Calculated properties

At the r2SCAN+rVV10 level, tricarbonyl(trimethylenemethane)ruthenium adsorbed on β-Si3N4(0001) terminated with 6.0 Cl/nm² and 6.0 NH/nm² (1.50 nm² cell) shows a shortest distance from the molecule's H to the surface's Cl of 2.88 Å and a net Bader charge of the adsorbed molecule of -0.01 e.